According to r2SCAN, PdSeSn (P2₁3, #198) has a mean atomic volume of 21.1 A^3/atom.
According to r2SCAN, Ni₅Sn₇ (I4mm, #107) has an ε2 at 0.5 eV excluding the intraband (Drude) term of 99, an ε2 at 0.75 eV excluding the intraband (Drude) term of 67, an ε2 at 1 eV excluding the intraband (Drude) term of 45, an ε2 at 1.25 eV excluding the intraband (Drude) term of 30, an ε2 at 1.5 eV excluding the intraband (Drude) term of 24 and an ε2 at 2 eV excluding the intraband (Drude) term of 21.
At the r2SCAN level, C₈H₁₂O₂S (P2₁, #4) shows an Eg (r2SCAN, no SOC) of 4.68 eV.
At the r2SCAN level, N₅UZr₄ (I4/m, #87) shows a ρλ along the worst axis of 23.5 ×10⁻¹⁶ Ω m².
At the r²SCAN shifted to the HSE06 gap level, BiGaNb₂Rh₂ (I-42d, #122) shows an ordinary refractive index at 589 nm of 6.43 and a refractive index for 589 nm light polarised parallel to the c-axis of 5.92.
At the r2SCAN level, GdNiAl2 (Cmcm) shows a slope of ln(magnetic moment) vs. ln(volume) of -0.06 and a bulk modulus of 88.5 GPa.
According to r2SCAN, Ru₅Sc₆Zn (Immm, #71) has a density of electronic states at εF of 0.49 per eV per atom.
At the r2SCAN level, Lu₅Rh₃ (P6₃/mcm, #193) shows a 5d orbital population per Lu atom (occupied states) of 2.0, a DOS-weighted average of E − EF over occupied Lu 5d states of -2.41 eV, a 4f orbital population per Lu atom (occupied states) of 14, a DOS-weighted average of E − EF over occupied Lu 4f states of -4.96 eV, a 4d orbital population per Rh atom (occupied states) of 8.4 and a DOS-weighted average of E − EF over occupied Rh 4d states of -2.69 eV.
At the r2SCAN level, Ce₂LiNa₃S₆ (C2/m, #12) shows a theoretical direct band gap of 1.53 eV.
At the r2SCAN level, Al₇Sr (Fm-3m, #225) shows an ε2 at 0.5 eV excluding the intraband (Drude) term of 153, an ε2 at 0.75 eV excluding the intraband (Drude) term of 57, an ε2 at 1 eV excluding the intraband (Drude) term of 39, an ε2 at 1.25 eV excluding the intraband (Drude) term of 60, an ε2 at 1.5 eV excluding the intraband (Drude) term of 56 and an ε2 at 2 eV excluding the intraband (Drude) term of 32.
According to HSE06, CuTa2F12 (P-1) has a magnitude of the largest Cu magnetic moment within atomic spheres of 0.85 Bohr magnetons.
According to r2SCAN, Gd₂O₁₁Te₄ (C2/c, #15) has an E_hull of 0.0 meV atom⁻¹, a cohesive energy of 4.81 eV/atom, a density ρ of 6.56 g/cm³ and a formation enthalpy with spin-orbit coupling of -1.949 eV/atom.
At the r2SCAN level, Al₅Rh₂Sr (Immm, #71) shows a L* value of 79, an a* of 3, a CIE b* of 8 and a CIELAB chroma of 8.
At the r2SCAN level, CmO2 (Fm-3m) shows a Cm 6d orbital occupancy per atom of 1.3, a mean energy of the occupied curium 6d states measured from EF of -3.57 eV, a Cm 5f orbital occupancy per atom of 6.9, a mean energy of the occupied curium 5f states measured from EF of -1.95 eV, a 2p orbital population per O atom (occupied states) of 4.7 and a DOS-weighted average of E − EF over occupied O 2p states of -2.78 eV.
At the r2SCAN level, the 99Ru nuclear gamma resonance (NGR) spectrum of MoRuV₄ (P4/mmm, #123) shows a δ(Ru) relative to metallic Ru of 0.12 mm/s, a quadrupole coupling eQV_zz at the Ru site of -0.32 mm/s, an EFG Vzz (Ru) of -4.14 ×10²¹ V/m² and a quadrupole asymmetry parameter for ruthenium of 0.00.
According to r2SCAN, La4Ir2Zn (Cm) has a ρλ along the worst axis of 51.2 ×10⁻¹⁶ Ω m².
At the HSE06 level, Bi₂IrO₈Y (Cmmm, #65) shows a magnitude of the largest Ir magnetic moment within atomic spheres of 0.90 Bohr magnetons and a magnitude of the largest O magnetic moment within atomic spheres of 0.18 Bohr magnetons.
At the r²SCAN+rVV10 level, Cl₆PuRb₂ (P6₃mc, #186) shows a shortest Pu–Cl bond length of 2.59 Å and a shortest Rb–Cl bond length of 3.51 Å.
According to r2SCAN, AuMg₂Sc (Cmcm, #63) has an ε2 at 3 eV excluding the intraband (Drude) term of 8.3 and an ε2 at 5 eV excluding the intraband (Drude) term of 5.4.
At the r2SCAN level, Ni₂S₂Tl (I4/mmm, #139) shows an AFM ordering temperature (TN) of 379 K, a TMF of 1010 K, a paramagnetic Curie temperature θp of 977 K and an energy span of the magnon dispersion of 894 meV.
According to r2SCAN, Ir₂Ni₃Rh (Fddd, #70) has a SOC-corrected cohesive energy of 5.31 eV/atom.
According to r2SCAN, PdRuY₂ (P4/mmm, #123) has a N_4d(EF) of Y in states/(eV·Y atom) of 0.27, a N_4d(EF) of Ru in states/(eV·Ru atom) of 0.34 and a N_4d(EF) of Pd in states/(eV·Pd atom) of 0.15.
At the HSE06 level, C₅H₅AgO₄ (C2/c, #15) shows a theoretical energy band gap of 4.39 eV.
At the r2SCAN level, AgBa₃Bi₂O₉ (P-3m1, #164) shows a ρλ along the worst axis of 50.6 ×10⁻¹⁶ Ω m².